Calculated properties

When the Sb–vacancy pair (E center) in diamond-cubic germanium (at the measured lattice, charge -2, spin 1/2, about Cs symmetry, nucleus: Sb with 3 Ge at 2.64 to 2.65 Å, part of the defect, 3.37 Å from the atom with the most spin) is calculated with HSE (remark: probably depends on the cell's size; the isotropic part lacks core polarization), the ¹²¹Sb HFC tensor principal value closest to zero is -33.6 MHz, the A(¹²¹Sb) principal value (second largest in magnitude) is -35.7 MHz and the ¹²¹Sb A-tensor eigenvalue with the largest absolute value is -37.2 MHz.
We ran r²SCAN on a pair made of substitutional Li on the Ga site and substitutional Ti on the Ga site in monoclinic gallium sesquioxide (charge state -1, at the Ga site coordinated by 6 O at 1.94–2.07 Å) and found that its net Bader charge of one oxygen atom located 1.3 Å from the centre of the defect is -1.18 e, its net Bader charge of one oxygen atom located 1.5 Å from the centre of the defect is -1.27 e, its net Bader charge of one oxygen atom located 2.4 Å from the centre of the defect is -1.30 e, its mean Bader charge per atom for 2 O atoms lying 2.5 Å from the defect center is -1.29 e, its net Bader charge of one oxygen atom located 2.6 Å from the centre of the defect is -1.31 e and its net Bader charge of one gallium atom located 2.7 Å from the centre of the defect is 2.00 e.
We ran harmonic transition-state theory on RPBE//rev-vdW-DF2 on the decomposition of AlH(CH3)2* to AlH(CH3)* + CH3* on F-covered Al/Ir-terminated IrAl(110) at 9.8 F/nm² (slab area 1.02 × 10⁻¹⁴ cm² per cell) (remark: the surface itself rearranges; the layer rearranges into a higher form than its reference, and a lower one may exist; an adsorbed state may be short-lived; the layer has a lower arrangement that the search missed; the saddle has no imaginary mode on a rigid slab; the search may have missed a lower arrangement of the layer; may include a further rebuilding of the surface) and found that its log10 of the reverse rate coefficient in s⁻¹ per surface site at 300 °C, for unit coverages of the reacting species is 5.0.
When Gd,Si-codoped polar orthorhombic (Pca2_1) HfO2 with Gd on 12.5% and Si on 6.25% of the cation sites and compensating vacancies on 3.12% of the O sites (unstressed, one Hf26Gd4Si2O62 SQS, uniform polarization inversion, SA-type oxygen displacement across the cation planes, Pbcm structure on the path) is calculated with HSE06 on r2SCAN+rVV10 geometries (remark: the polar phase is strongly distorted; 4f levels left out), the calculated E_g (at the transition state) is 5.15 eV.
We ran rev-vdW-DF2 on the reaction Si3H8* → SiH3SiHSiH3* + H* on Si-terminated NbSi2(10-12) precovered with 5.2 I per nm² (1.53 nm² cell) (remark: the layer rearranges into a higher form than its reference, and a lower one may exist) and found that its Si–H distance in the transition state, breaking bond is 1.85 Å, its absolute value of the transition-state imaginary frequency, frozen slab is 340 cm^-1, its q_ads(TS), net Bader charge is -0.32 e and its ZPE(TS) − ZPE(reactant state) is -0.05 eV.
When the dissociation of adsorbed Ti(CH3CH(CH3)O)3 into adsorbed Ti(CH3CH(CH3)O)2 and adsorbed CH3CH(CH3)O on Ti5Si3(0001) with Si/Ti termination is calculated with rev-vdW-DF2 (remark: the program warned about an electronic state), the Ti–O distance in the transition state, breaking bond is 3.73 Å, the absolute value of the transition-state imaginary frequency, frozen slab is 26 cm^-1, the q_ads(TS), net Bader charge is -0.65 e and the ZPE(TS) − ZPE(reactant state) is -0.05 eV.
We ran ωB97M-V//ωB97X-D3(BJ) on the gas-phase dissociative electron attachment e⁻ + CrO2Et2 → CrO2Et + C2H5⁻ (remark: not checked against measurements; the double hybrid and the other functionals disagree) and found that its thermodynamic threshold (T = 0 K) is 2.00 eV.
When interstitial Li (Li_{i}) diffusion in cubic titanium(IV) carbide (TiC) (space group Fm-3m, no. 225) is calculated with r²SCAN, the Bader charge on Li in the most stable configuration is 0.76 e, the magnetic moment of Li in the lowest-energy state is 0 Bohr magnetons, the relaxation volume in the lowest-energy state is 8.4 Å³, the minimum Li-C distance in the ground state is 1.89 Å and the minimum Li-Ti distance in the ground state is 2.06 Å.
We ran GGA-PBEsol on randomly distributed Rh_Ni substitutional defects in cubic nickel monoaluminide (NiAl) (space group Pm-3m, no. 221) (11.8 defects per 100 lattice sites, i.e. 24% of the Ni sublattice) and found that its atomic RMSD from ideal lattice sites is 0.05 Å and its ε_max, largest principal strain against the volume-matched perfect crystal, in any cell, ±2 pp is 0.4 %.
We ran HSE06-D3(BJ)//r2SCAN+rVV10 on the reaction HfH3* + F* + SiH4(g) → HfH4* + SiH3F(g) at a top Hf atom (originally bonded to 6 F) on HfF4 in amorphous form (periodic surface cell, 1.39 nm² in area) (remark: not checked against measurements; includes a rearrangement of the surface; one site of one small amorphous model) and found that its ΔE_uptake of the ligand is 0.94 eV.
When a perovskite SrHfO3 supercell of 8 formula units with 2 Sr replaced by Bi and another 1 Sr removed (unstressed, most stable arrangement identified, Pm space group, pseudo-cubic notation with a ≤ b ≤ c) is calculated with PBEsol on r2SCAN+rVV10 geometries (remark: this method missed its lab check), the electronic dielectric constant along a is 4.90, the electronic dielectric constant ε_∞ along b is 4.63 and the ε^∞_cc is 4.78.
We ran RPBE//rev-vdW-DF2 on MoI4 adsorbed on Si-terminated tetragonal MoSi2(112) precovered with 8.1 Cl per nm² (1.24 nm² cell) (remark: the layer has a lower arrangement that the search missed; may include a further rebuilding of the surface; a rough estimate, and no saddle; the path's top lies elsewhere) and found that its penetration energy of the molecule through the preadsorbed layer vs. gas phase is 2.80 eV.